First-principles data

Compound & Space group & System & Functional & Remark & Result \\
\hline
Ba6Ni5O15 & R32 & - & DFT-PBEsol & - & largest spin moment on one atom 1.504 μB \\
MgVF5 & C2/c & - & DFT (LDA) & - & largest spin moment on one atom 1.847 μB \\
C$_{10}$H$_{10}$FeN$_{4}$O$_{10}$ & No. 2 & at p = 4.5 GPa & rev-vdW-DF2+SOC & doubtful: the cells may be in different spin or electronic states, so their differences needn't come from the stated change & largest spin moment on one atom 3.598 μB \\
LiCa$_{2}$RuO$_{6}$ & No. 87 & +1.6% uniaxial deformation along [110] & DFT-HSE06 & doubtful: the cells may differ in a second way, such as a distortion that only some of them made, so their differences needn't come from the stated change & largest spin moment on one atom 0.564 μB; energy relative to the unstrained cell -19.26 meV/atom; uniaxial stress, positive in tension 0.746 GPa \\
Sr$_{2}$V$_{3}$O$_{8}$ & No. 12 & - & DFT-r2SCAN & - & largest spin moment on one atom 1.043 μB \\
Y$_{2}$NiO$_{4}$ & No. 64 & - & DFT-r2SCAN & - & largest spin moment on one atom 1.570 μB \\
Mn3Cu3Se8 & R-3m & spins up-up-down & DFT-HSE06 & - & largest spin moment on one atom 3.537 μB \\
KNiGaF$_{6}$ & No. 149 & parallel spins & DFT-r2SCAN & - & largest spin moment on one atom 1.778 μB \\
ZnMn2TiO6 & R3 & -0.75% biaxial strain in the (0001) plane & revPBE0 & - & largest spin moment on one atom 4.319 μB \\
NaPuCO₅ & P6₃/mmc, #194 & - & DFT-HSE06 & - & largest spin moment on one atom 2.429 μB \\
Na$_{2}$ZnMnCl$_{6}$ & No. 146 & - & DFT-PBEsol & - & largest spin moment on one atom 4.392 μB; magnetocrystalline anisotropy (positive for an easy axis) -0.001 meV/atom; magnetocrystalline anisotropy per volume (positive for an easy axis) -0.009 MJ/m³; orbital moment of the most magnetic element 0.003 μB \\
SrCrF6 & R-3m & - & optB88-vdW+U & - & largest spin moment on one atom 2.170 μB \\
SrFe2O6 & P-31m & - & rev-vdW-DF2 & not the ground state & largest spin moment on one atom 2.221 μB \\
Sr$_{2}$CoB$_{2}$O$_{6}$ & No. 12 & ε$_{biax}$ = +3% in the (001) plane & vdW-DF & - & largest spin moment on one atom 2.560 μB \\
LiNiC2O6 & R-3 & - & mTASK & - & largest spin moment on one atom 2.106 μB \\
HfZrVTe6 & Cm & spins ferromagnetic & HSEsol & - & largest spin moment on one atom 1.975 μB \\